Calculated properties

According to HSE06, the (001) surface of CrAl8 in I4/mmm (7.8 Å film) has an electron work function of 4.4 eV.
According to HSE06, a (001)-oriented Pd2Au2Ag3 surface in C2/m, #12 (film 12.5 angstroms in thickness) has an electron work function of 4.3 eV.